First-principles data

GGA-PBEsol gives Cd4NaAs3 (R-3m) a mean density of states in a window of roughly ±0.4 eV centred on E_F of 0.089 states/eV per atom.